DFT results

Q: What does MACE-MPA-0 (machine-learned potential) give for MgIr₂O₆ (Cmmm, #65) (remark: without LO-TO splitting)?
A: The ω_max(Γ) is 699 1/cm.